Task: estimate the PBEsol+D3(BJ) result for ordered Ga0.625Al0.375Se (P3m1, No. 156).
Answer: hole mass (harmonic mean over directions) 0.335 m_e

Q: What does RPBE give for LaLuO3 (lanthanum lutetium oxide) (P3m1, No. 156)?
A: The hole mass (harmonic mean over directions) is 1.157 m_e.

Q: What does PBEsol give for CaPbZr2O6 (P4/mmm) (remark: doubtful)?
A: The hole mass (harmonic mean over directions) is 1.780 m_e.

Q: What does PBEsol give for Tl2Y2S3O (Pm, No. 6) ((001) plane strained biaxially by -1%)?
A: The hole mass (harmonic mean over directions) is 0.399 m_e, the energy relative to the unstrained cell is 1.800 meV/atom and the mean in-plane stress, positive in tension is -1.153 GPa.

Task: estimate the r2SCAN result for Ga2AlPAs2 (Imm2, No. 44).
Answer: hole mass (harmonic mean over directions) 0.206 m_e

Q: What does optB86b-vdW give for delta-MgB2H8?
A: The hole mass (harmonic mean over directions) is 1.961 m_e.

Task: estimate the r²SCAN+rVV10 result for Y2Hf2O5Se2 (I4/mmm, No. 139) (4 GPa).
Answer: hole mass (harmonic mean over directions) 0.552 m_e

Q: What does r²SCAN+rVV10 give for BaSn3O4 (Cm) (on the lattice of PbSn3O4)?
A: The hole mass (harmonic mean over directions) is 1.469 m_e.

Task: estimate the PBEsol+D3 result for BSbO4 (P6422, No. 181) (remark: doubtful).
Answer: hole mass (harmonic mean over directions) 2.368 m_e

Q: What does PBEsol give for YInGeSiO7 (P1) (-1% biaxial strain in the (001) plane) (remark: doubtful)?
A: The hole mass (harmonic mean over directions) is 1.853 m_e.

Q: What does LAK give for SnSi5Ge6 (Cm, No. 8)?
A: The hole mass (harmonic mean over directions) is 0.171 m_e.

Q: What does PBE+D3(BJ) give for ordered MoS1.5Se0.25Te0.25 (Pm, No. 6)?
A: The hole mass (harmonic mean over directions) is 0.876 m_e.

Task: estimate the PBE result for BaSrZrTiO6 (Pmmm).
Answer: hole mass (harmonic mean over directions) 1.346 m_e

Task: estimate the PBEsol result for AgBi2S3Br (P21/m) (+1.2% uniaxial strain along [100]).
Answer: hole mass (harmonic mean over directions) 0.505 m_e, energy relative to the unstrained cell 0.365 meV/atom and uniaxial stress, positive in tension 0.472 GPa

Task: estimate the PBEsol result for Cs2ZrBr3I3 (R3m, No. 160) (+3% (0001) biaxial strain, out-of-plane dimension fixed).
Answer: hole mass (harmonic mean over directions) 0.804 m_e, energy relative to the unstrained cell 4.631 meV/atom and mean in-plane stress, positive in tension 0.564 GPa

Task: estimate the r2SCAN result for rhombohedral BFO ((0001) plane strained biaxially by +1.5%).
Answer: hole mass (harmonic mean over directions) 1.438 m_e, largest spin moment on one atom 3.963 μB, energy relative to the unstrained cell 5.068 meV/atom and mean in-plane stress, positive in tension 4.566 GPa
Measurements on unstrained BiFeO3 (R3c) find an ordered moment of 3.75 μB (for Fe).